| formula | symmetry | system | functional | remark | result | lab value |
|---|---|---|---|---|---|---|
| ZrNbN$_{2}$ | P3m1, No. 156 | - | PBE | - | N(E) within ~0.4 eV of E$_{F}$ 0.412 states/eV per atom | - |
| HfW$_{2}$TiO$_{8}$ | Cmm2, No. 35 | -0.75% biaxial strain parallel to (001) | PBE | - | N(E) within ~0.4 eV of E$_{F}$ 0.469 states/eV per atom; E$_{strained}$ − E$_{unstrained}$ 1.482 meV/atom; ⟨σ$_{∥}$⟩ (tension positive) -2.407 GPa | - |
| SnGe2Si | Cm | R3m order with 25% unlike pairs | revTPSS | - | N(E) within ~0.4 eV of E$_{F}$ 0.062 states/eV per atom | - |
| TaW$_{3}$S$_{8}$ | Pmm2, No. 25 | - | PBE+D3(BJ) | - | N(E) within ~0.4 eV of E$_{F}$ 0.218 states/eV per atom | - |
| NbTi$_{2}$W$_{3}$N$_{6}$ | P3m1, No. 156 | at 5 GPa | PBEsol | - | N(E) within ~0.4 eV of E$_{F}$ 0.392 states/eV per atom | - |
| Pt$_{3}$Pd$_{4}$NiSi$_{8}$ | Pm, No. 6 | uniaxial [100] strain of +3% | WC | - | N(E) within ~0.4 eV of E$_{F}$ 0.257 states/eV per atom | - |
| PdNi$_{2}$ | Immm, No. 71 | ferromagnetic | WC | - | N(E) within ~0.4 eV of E$_{F}$ 1.535 states/eV per atom; spin polarization ratio near the Fermi energy -64.77 %; largest local magnetic moment (spin contribution) 0.767 μ_B | - |
| Mn$_{3}$SnN | R-3m, No. 166 | at 16 GPa | LDA | - | N(E) within ~0.4 eV of E$_{F}$ 0.967 states/eV per atom; largest local magnetic moment (spin contribution) 0.890 μ_B | Mn3SnN (T1 tetragonal (c/a > 1)) at ambient pressure: ordered moment 3.5 μB (for Mn, Mn(III) site, approximate, preliminary data, neutron diffraction) |
| Hf$_{4}$Zr$_{3}$N$_{7}$ | R-3m, No. 166 | uniaxial ε_[0001] = +1%, ε$_{⊥}$ = 0 | PBEsol | - | N(E) within ~0.4 eV of E$_{F}$ 0.303 states/eV per atom; E$_{strained}$ − E$_{unstrained}$ 1.533 meV/atom; uniaxial tensile stress (negative in compression) 4.444 GPa | - |
| Ti$_{3}$TaAl$_{8}$ | Imm2, No. 44 | +2% biaxial strain parallel to (010) | vdW-DF-C09 | - | N(E) within ~0.4 eV of E$_{F}$ 0.486 states/eV per atom | - |
| Ti6VSiC4 | P-6m2 | +1% biaxial strain in the (10-10) plane | PBEsol | - | N(E) within ~0.4 eV of E$_{F}$ 0.522 states/eV per atom; spin polarization ratio near the Fermi energy 3.56 %; largest local magnetic moment (spin contribution) 0.599 μ_B; E$_{strained}$ − E$_{unstrained}$ 2.609 meV/atom; ⟨σ$_{∥}$⟩ (tension positive) 3.527 GPa | - |
| CuZn$_{2}$O$_{3}$ | P3m1, No. 156 | P3m1 configuration, 17% heteroatomic pairs | PBE | - | N(E) within ~0.4 eV of E$_{F}$ 0.393 states/eV per atom; spin polarization ratio near the Fermi energy -30.49 %; total energy minus that of the P3m1 configuration in which 33% of pairs are unlike -13.47 meV/atom | - |
| PdRh2O4 | Fd-3m | on the lattice of CuRh2O4 | LDA | doubtful | N(E) within ~0.4 eV of E$_{F}$ 0.800 states/eV per atom | - |
| PbSi$_{2}$C$_{2}$Sn | P3m1, No. 156 | uniaxial [0001] strain of -3.6% | rev-vdW-DF2 | - | N(E) within ~0.4 eV of E$_{F}$ 0.262 states/eV per atom; uniaxial tensile stress (negative in compression) -4.906 GPa | - |
| Al$_{3}$B$_{5}$Sb$_{8}$ | Pm, No. 6 | - | PBE+D3(BJ) | - | N(E) within ~0.4 eV of E$_{F}$ 0.242 states/eV per atom | - |
| WMo$_{2}$VS$_{8}$ | Pmm2, No. 25 | +1.5% biaxial strain parallel to (001) | GFN1-xTB (tight binding) | - | N(E) within ~0.4 eV of E$_{F}$ 0.457 states/eV per atom; E$_{strained}$ − E$_{unstrained}$ 2.955 meV/atom; ⟨σ$_{∥}$⟩ (tension positive) 1.677 GPa | - |